Computed values

compound	system	functional	remark	result
Pca21 ZrO$_{2}$ with N replacing 1.56% of the anions and H replacing 1.56% of the anions	unclamped Zr$_{32}$O$_{62}$NH supercell, homogeneous polarization inversion via centrosymmetric Pbcm, O shifting across the cation planes	DFT (PBEsol)	not checked against measurements	barrier height for polarization switching 131.6 meV per formula unit; E$_{reversed}$ − E$_{initial}$ (dopants fixed in place) 4.2 meV per formula unit; spontaneous polarisation along c, taken as half the switched charge 65.9 μC/cm2
polar orthorhombic Hf$_{0.5}$Zr$_{0.5}$O$_{2}$ (space group 29) with cation-site Er at 6.25% and compensating O vacancies on 1.56% of the O sublattice	biaxially strained (0%) (001) film, single Hf$_{15}$Zr$_{15}$Er$_{2}$O$_{63}$ SQS, coherent polarization reversal, O-crossing path through Pbcm (cation planes traversed)	DFT (r2SCAN)	not checked against measurements	barrier height for polarization switching 162.2 meV per formula unit; E$_{reversed}$ − E$_{initial}$ (dopants fixed in place) 3.4 meV per formula unit; spontaneous polarisation along c, taken as half the switched charge 67.7 μC/cm2
wz-AlN:Zn,Ge with 8.33% Zn and 8.33% Ge as percentages of all cation sites	no applied stress, one quasirandom Al$_{40}$Zn$_{4}$Ge$_{4}$N$_{48}$ supercell, lowest-energy route found for polarity inversion of 48 f.u., path unconstrained	HSE06 on r2SCAN+rVV10 geometries	not checked against measurements	barrier height for polarization switching 89.7 meV per formula unit
wz-GaN:Mg,Mo with 25% Mg and 8.33% Mo as percentages of all cation sites	no applied stress, one quasirandom Ga$_{32}$Mg$_{12}$Mo$_{4}$N$_{48}$ supercell, lowest-energy route found for polarity inversion of 48 f.u., path unconstrained	HSE06 on r2SCAN+rVV10 geometries	not checked against measurements	barrier height for polarization switching 80.3 meV per formula unit
polar orthorhombic (Pca21) Hf$_{0.5}$Zr$_{0.5}$O$_{2}$ with Mg on 6.25% of the cation sites and Nb on 12.5% of the cation sites	zero stress, single Hf$_{13}$Zr$_{13}$Nb$_{4}$Mg$_{2}$O$_{64}$ SQS, homogeneous polarization switching via Pbcm, O ions crossing the cation planes	r2SCAN+rVV10	not checked against measurements	barrier height for polarization switching 143.8 meV per formula unit; E$_{reversed}$ − E$_{initial}$ (dopants fixed in place) 4.8 meV per formula unit; spontaneous polarisation along c, taken as half the switched charge 69.0 μC/cm2
polar Pca2₁ ZrO$_{2}$ with cation-site Sc and anion-site H fractions of 6.25% and 3.12% respectively	no applied stress, Zr$_{30}$Sc$_{2}$O$_{62}$H$_{2}$ quasirandom supercell (one configuration), homogeneous reversal via polar-spacer layer interchange	r2SCAN+rVV10	not checked against measurements; the band's highest image may be no saddle; another path to the same state is lower	barrier height for polarization switching 119.3 meV per formula unit
polar orthorhombic (Pca21) ZrO2 with La on 6.25% of the cation sites and compensating vacancies on 1.56% of the O sites	(001) film at +1% biaxial strain, one quasi-random Zr30La2O63 cell, lowest unconstrained path found for polarization reversal in 32 formula units	DFT (r2SCAN)	not checked against measurements	barrier height for polarization switching 13.9 meV per formula unit
Pca2₁ ZrO$_{2}$ with 6.25% Sn on the cation sites	(111) layer under equibiaxial strain of -2%, one Zr$_{30}$Sn$_{2}$O$_{64}$ special quasi-random cell, domain-wall-free polarization reversal through the tetragonal phase	DFT (r2SCAN)	not checked against measurements	barrier height for polarization switching 35.8 meV per formula unit; E$_{reversed}$ − E$_{initial}$ (dopants fixed in place) -3.7 meV per formula unit; spontaneous polarisation along c, taken as half the switched charge 54.3 μC/cm2
wz-AlN:Ca,Ti with 16.7% Ca and 16.7% Ti as percentages of all cation sites	ε = +2% (biaxial), (0001) film, Al$_{32}$Ca$_{8}$Ti$_{8}$N$_{48}$ SQS supercell, collective wurtzite-to-wurtzite inversion via the layered-hexagonal geometry	DFT-LDA	not checked against measurements	barrier height for polarization switching 165.3 meV per formula unit; E$_{reversed}$ − E$_{initial}$ (dopants fixed in place) -6.7 meV per formula unit; spontaneous polarisation along c, taken as half the switched charge 107.1 μC/cm2
Y,Gd-codoped polar orthorhombic (Pca2_1) HfO$_{2}$ with Y on 6.25% and Gd on 6.25% of the cation sites and compensating vacancies on 3.12% of the O sites	zero stress, single Hf$_{28}$Y$_{2}$Gd$_{2}$O$_{62}$ SQS, homogeneous polarization switching via Pbcm, O ions crossing the cation planes	r2SCAN+rVV10	not checked against measurements	barrier height for polarization switching 181.4 meV per formula unit; E$_{reversed}$ − E$_{initial}$ (dopants fixed in place) 23.1 meV per formula unit; spontaneous polarisation along c, taken as half the switched charge 69.5 μC/cm2
polar orthorhombic (Pca21) ZrO2 with Be on 3.12% of the cation sites and compensating vacancies on 1.56% of the O sites	(001) film at 0% biaxial strain, one quasi-random Zr31BeO63 cell, uniform polarization reversal with the polar and spacer layers swapping roles	DFT-LDA	not checked against measurements	barrier height for polarization switching 21.5 meV per formula unit; E$_{reversed}$ − E$_{initial}$ (dopants fixed in place) -5.1 meV per formula unit; spontaneous polarisation along c, taken as half the switched charge 48.2 μC/cm2
polar orthorhombic (Pca21) HfO$_{2}$ with Y on 12.5% of the cation sites and Mo on 6.25% of the cation sites	stress-free, single Hf$_{26}$Y$_{4}$Mo$_{2}$O$_{64}$ special quasirandom structure, collective polarization reversal through the nonpolar tetragonal intermediate	DFT (PBEsol)	not checked against measurements; probably an upper bound	barrier height for polarization switching 34.7 meV per formula unit